When orthorhombic Cu2HgSiS4 in Pmn2_1 is calculated with r2SCAN, the modulus of elasticity in shear is 30 GPa and the tensile modulus is 81 GPa.
We ran r2SCAN on tetragonal ZrTe4 in P4/mcc and found that its modulus of elasticity in shear is 23 GPa and its tensile modulus is 55 GPa.
We ran r²SCAN+rVV10 on rhombohedral Mg3Cd2Te5 in R3m and found that its modulus of elasticity in shear is 13 GPa and its tensile modulus is 36 GPa.
We ran r²SCAN+rVV10 on Ba2AuBi in Fm-3m and found that its modulus of elasticity in shear is 17 GPa and its tensile modulus is 45 GPa.
When monoclinic ZnSc6S4 in C2/m is calculated with r2SCAN, the modulus of elasticity in shear is 49 GPa and the tensile modulus is 123 GPa.
We ran r2SCAN on LaGeBO5 in P31 and found that its modulus of elasticity in shear is 65 GPa and its tensile modulus is 170 GPa.
We ran r2SCAN on hexagonal Sc3Pt5 in P-62m and found that its modulus of elasticity in shear is 27 GPa and its tensile modulus is 76 GPa.
We ran r2SCAN on Sc8Ti9TaB36 in R-3m and found that its modulus of elasticity in shear is 247 GPa and its tensile modulus is 548 GPa.
We ran r2SCAN on rhombohedral Th2Fe7 in R-3m and found that its modulus of elasticity in shear is 52 GPa and its tensile modulus is 136 GPa.
We ran r2SCAN on Al3SeS3 in I-43m and found that its modulus of elasticity in shear is 43 GPa and its tensile modulus is 107 GPa.
When Nb3Pd in Pm-3n is calculated with r2SCAN, the modulus of elasticity in shear is 77 GPa and the tensile modulus is 204 GPa.
We ran r2SCAN on rhombohedral BaMgO2 in R-3m and found that its modulus of elasticity in shear is 29 GPa and its tensile modulus is 79 GPa.